First-principles data

* monoclinic Sr3Ag2PdZn3Ga3 [Cm, no. 8]: PET-MAD-S 1.6 (machine-learned potential) formation enthalpy -0.40 eV per atom
* tetragonal MgSc2Ni [P4/mmm, no. 123]: SCAN+rVV10 atomic volume 19.2 Å³/atom